Computed values

RbTiF4 (rubidium titanium fluoride) in No. 63 | r²SCAN+U shifted to the HSE06 gap | long-wavelength refractive index 1.46 | ion-clamped dielectric constant 2.14 | refractive index at a wavelength of 589 nm 1.47 | optical birefringence (λ → ∞) 0.044 | birefringence value (Δn) at λ = 589 nm 0.046 | V_d 65
MgIn6WO12 in P-1 | r²SCAN+U shifted to the HSE06 gap | long-wavelength refractive index 2.12 | ion-clamped dielectric constant 4.51 | refractive index at a wavelength of 589 nm 2.22 | optical birefringence (λ → ∞) 0.099 | birefringence value (Δn) at λ = 589 nm 0.107 | absorption threshold for vertical transitions at α = 1 μm⁻¹ 2.06 eV
Rb4Ce3S8 (rubidium cerium sulfide) in No. 166 | r²SCAN+rVV10 shifted to the HSE06 gap | long-wavelength refractive index 2.21 | ion-clamped dielectric constant 4.91 | refractive index at a wavelength of 589 nm 2.62 | optical birefringence (λ → ∞) 0.224 | birefringence value (Δn) at λ = 589 nm 0.515 | absorption threshold for vertical transitions at α = 1 μm⁻¹ 2.08 eV
LaSbO2Se in No. 63 | r²SCAN shifted to the HSE06 gap | long-wavelength refractive index 2.61 | ion-clamped dielectric constant 6.82 | refractive index at a wavelength of 589 nm 2.79 | optical birefringence (λ → ∞) 0.151 | birefringence value (Δn) at λ = 589 nm 0.191 | V_d 12
V2OF5 in No. 1 | r²SCAN+U shifted to the HSE06 gap | long-wavelength refractive index 1.81 | ion-clamped dielectric constant 3.27 | refractive index at a wavelength of 589 nm 1.90 | optical birefringence (λ → ∞) 0.127 | birefringence value (Δn) at λ = 589 nm 0.160 | V_d 9.3
Rb3Be2PaO6 (rubidium beryllium protactinium oxide) in No. 164 | r²SCAN shifted to the HSE06 gap | long-wavelength refractive index 1.73 | ion-clamped dielectric constant 3.00 | refractive index at a wavelength of 589 nm 1.76 | optical birefringence (λ → ∞) 0.004 | birefringence value (Δn) at λ = 589 nm 0.003 | V_d 37
AgVF6 (silver vanadium fluoride) in No. 148 | r²SCAN shifted to the HSE06 gap | long-wavelength refractive index 2.09 | ion-clamped dielectric constant 4.36 | refractive index at a wavelength of 589 nm 3.00 | optical birefringence (λ → ∞) 0.106 | birefringence value (Δn) at λ = 589 nm 0.230 | absorption threshold for vertical transitions at α = 1 μm⁻¹ 2.21 eV
SnCsSeS2 in No. 2 | r²SCAN+rVV10 shifted to the HSE06 gap | long-wavelength refractive index 2.29 | ion-clamped dielectric constant 5.25 | refractive index at a wavelength of 589 nm 2.45 | optical birefringence (λ → ∞) 0.349 | birefringence value (Δn) at λ = 589 nm 0.480 | absorption threshold for vertical transitions at α = 1 μm⁻¹ 2.69 eV
MnFe2F8 (manganese iron fluoride) in No. 121 | r²SCAN+U shifted to the HSE06 gap | long-wavelength refractive index 1.67 | ion-clamped dielectric constant 2.80 | refractive index at a wavelength of 589 nm 1.72 | optical birefringence (λ → ∞) 0.032 | birefringence value (Δn) at λ = 589 nm 0.039 | V_d 19
NaLiPbCl4 (sodium lithium lead chloride) in No. 74 | r²SCAN+rVV10 shifted to the HSE06 gap | long-wavelength refractive index 1.82 | ion-clamped dielectric constant 3.32 | refractive index at a wavelength of 589 nm 1.87 | optical birefringence (λ → ∞) 0.019 | birefringence value (Δn) at λ = 589 nm 0.022 | V_d 26
Pb2InTaO6 (lead indium tantalum oxide) in No. 12 | r²SCAN shifted to the HSE06 gap + SOC | long-wavelength refractive index 2.40 | ion-clamped dielectric constant 5.77 | refractive index at a wavelength of 589 nm 2.51 | optical birefringence (λ → ∞) 0.033 | birefringence value (Δn) at λ = 589 nm 0.044 | V_d 17
Mg2HgF6 (magnesium mercury fluoride) in No. 162 | r²SCAN shifted to the HSE06 gap | long-wavelength refractive index 1.50 | ion-clamped dielectric constant 2.24 | refractive index at a wavelength of 589 nm 1.51 | optical birefringence (λ → ∞) 0.002 | birefringence value (Δn) at λ = 589 nm 0.002 | V_d 60
InTiVCl6 (indium titanium vanadium chloride) in No. 15 | r²SCAN+U+rVV10 shifted to the HSE06 gap | long-wavelength refractive index 1.94 | ion-clamped dielectric constant 3.78 | refractive index at a wavelength of 589 nm 2.13 | optical birefringence (λ → ∞) 0.041 | birefringence value (Δn) at λ = 589 nm 0.167 | absorption threshold for vertical transitions at α = 1 μm⁻¹ 2.22 eV
SrFeAs2O8 in No. 12 | r²SCAN+U shifted to the HSE06 gap | long-wavelength refractive index 2.14 | ion-clamped dielectric constant 4.58 | refractive index at a wavelength of 589 nm 2.56 | optical birefringence (λ → ∞) 0.212 | birefringence value (Δn) at λ = 589 nm 0.490 | absorption threshold for vertical transitions at α = 1 μm⁻¹ 1.69 eV
Li3Ni2OsO6 (lithium nickel osmium oxide) in No. 12 | r²SCAN+U shifted to the HSE06 gap | long-wavelength refractive index 2.16 | ion-clamped dielectric constant 4.66 | refractive index at a wavelength of 589 nm 2.27 | optical birefringence (λ → ∞) 0.167 | birefringence value (Δn) at λ = 589 nm 0.209 | absorption threshold for vertical transitions at α = 1 μm⁻¹ 2.71 eV
FeMgCaNaSi4O12 in No. 5 | r²SCAN+U shifted to the HSE06 gap | long-wavelength refractive index 1.70 | ion-clamped dielectric constant 2.89 | refractive index at a wavelength of 589 nm 1.72 | optical birefringence (λ → ∞) 0.033 | birefringence value (Δn) at λ = 589 nm 0.036 | V_d 43
CsNaTlAs in Imm2 | r²SCAN shifted to the HSE06 gap + SOC | long-wavelength refractive index 3.17 | ion-clamped dielectric constant 10.0 | refractive index at a wavelength of 589 nm 2.89 | optical birefringence (λ → ∞) 1.179 | birefringence value (Δn) at λ = 589 nm 1.190 | absorption threshold for vertical transitions at α = 1 μm⁻¹ 0.59 eV
C18H8N4O2 in No. 12 | r²SCAN+rVV10 shifted to the HSE06 gap | long-wavelength refractive index 2.03 | ion-clamped dielectric constant 4.14 | refractive index at a wavelength of 589 nm 2.16 | optical birefringence (λ → ∞) 0.885 | birefringence value (Δn) at λ = 589 nm 1.080 | V_d 9.7
KNaTeO3·3H2O in No. 159 | r²SCAN shifted to the HSE06 gap | long-wavelength refractive index 1.65 | ion-clamped dielectric constant 2.73 | refractive index at a wavelength of 589 nm 1.68 | optical birefringence (λ → ∞) 0.071 | birefringence value (Δn) at λ = 589 nm 0.079 | V_d 39
NH4V3O7 in No. 2 | r²SCAN+U+rVV10 shifted to the HSE06 gap | long-wavelength refractive index 2.21 | ion-clamped dielectric constant 4.89 | refractive index at a wavelength of 589 nm 2.47 | optical birefringence (λ → ∞) 0.272 | birefringence value (Δn) at λ = 589 nm 0.625 | absorption threshold for vertical transitions at α = 1 μm⁻¹ 2.25 eV
Ca3Cr2H12 (calcium chromium hydride) in No. 164 | r²SCAN shifted to the HSE06 gap | long-wavelength refractive index 1.98 | ion-clamped dielectric constant 3.92 | refractive index at a wavelength of 589 nm 2.04 | optical birefringence (λ → ∞) 0.007 | birefringence value (Δn) at λ = 589 nm 0.008 | V_d 22
K3CoH6 (potassium cobalt hydride) in No. 62 | r²SCAN shifted to the HSE06 gap | long-wavelength refractive index 1.66 | ion-clamped dielectric constant 2.75 | refractive index at a wavelength of 589 nm 1.69 | optical birefringence (λ → ∞) 0.008 | birefringence value (Δn) at λ = 589 nm 0.010 | V_d 30
C7H3N2O6Rb in No. 15 | r²SCAN+rVV10 shifted to the HSE06 gap | long-wavelength refractive index 1.75 | ion-clamped dielectric constant 3.07 | refractive index at a wavelength of 589 nm 1.80 | optical birefringence (λ → ∞) 0.424 | birefringence value (Δn) at λ = 589 nm 0.477 | V_d 20
LiXe3F12As in No. 4 | r²SCAN+rVV10 shifted to the HSE06 gap | long-wavelength refractive index 1.58 | ion-clamped dielectric constant 2.51 | refractive index at a wavelength of 589 nm 1.61 | optical birefringence (λ → ∞) 0.079 | birefringence value (Δn) at λ = 589 nm 0.086 | V_d 38
C26H30N12O8 in No. 2 | r²SCAN+rVV10 shifted to the HSE06 gap | long-wavelength refractive index 1.72 | ion-clamped dielectric constant 2.97 | refractive index at a wavelength of 589 nm 1.76 | optical birefringence (λ → ∞) 0.379 | birefringence value (Δn) at λ = 589 nm 0.416 | V_d 28
SrAg2HgBr6 (strontium silver mercury bromide) in No. 146 | r²SCAN+rVV10 shifted to the HSE06 gap | long-wavelength refractive index 2.06 | ion-clamped dielectric constant 4.26 | refractive index at a wavelength of 589 nm 2.18 | optical birefringence (λ → ∞) 0.007 | birefringence value (Δn) at λ = 589 nm 0.014 | absorption threshold for vertical transitions at α = 1 μm⁻¹ 2.61 eV
Cu6As4S9 in P1 | r²SCAN shifted to the HSE06 gap | long-wavelength refractive index 3.32 | ion-clamped dielectric constant 11.0 | refractive index at a wavelength of 589 nm 3.96 | optical birefringence (λ → ∞) 0.090 | birefringence value (Δn) at λ = 589 nm 0.254 | absorption threshold for vertical transitions at α = 1 μm⁻¹ 1.40 eV
RbAgBiCl6 (rubidium silver bismuth chloride) in No. 5 | r²SCAN+rVV10 shifted to the HSE06 gap | long-wavelength refractive index 1.91 | ion-clamped dielectric constant 3.65 | refractive index at a wavelength of 589 nm 1.98 | optical birefringence (λ → ∞) 0.175 | birefringence value (Δn) at λ = 589 nm 0.455 | absorption threshold for vertical transitions at α = 1 μm⁻¹ 1.64 eV
Ag2ZrBr6 (silver zirconium bromide) in No. 148 | r²SCAN+rVV10 shifted to the HSE06 gap | long-wavelength refractive index 2.13 | ion-clamped dielectric constant 4.53 | refractive index at a wavelength of 589 nm 2.25 | optical birefringence (λ → ∞) 0.068 | birefringence value (Δn) at λ = 589 nm 0.096 | V_d 9.9
MnFe3P4O16 in No. 7 | r²SCAN+U shifted to the HSE06 gap | long-wavelength refractive index 1.84 | ion-clamped dielectric constant 3.39 | refractive index at a wavelength of 589 nm 1.89 | optical birefringence (λ → ∞) 0.057 | birefringence value (Δn) at λ = 589 nm 0.065 | V_d 20
RbKPbF6 (rubidium potassium lead fluoride) in No. 163 | r²SCAN shifted to the HSE06 gap | long-wavelength refractive index 1.42 | ion-clamped dielectric constant 2.02 | refractive index at a wavelength of 589 nm 1.43 | optical birefringence (λ → ∞) 0.017 | birefringence value (Δn) at λ = 589 nm 0.018 | V_d 52
Rb3CaV2O8 (rubidium calcium vanadium oxide) in No. 12 | r²SCAN shifted to the HSE06 gap | long-wavelength refractive index 1.93 | ion-clamped dielectric constant 3.74 | refractive index at a wavelength of 589 nm 2.26 | optical birefringence (λ → ∞) 0.328 | birefringence value (Δn) at λ = 589 nm 0.988 | absorption threshold for vertical transitions at α = 1 μm⁻¹ 2.33 eV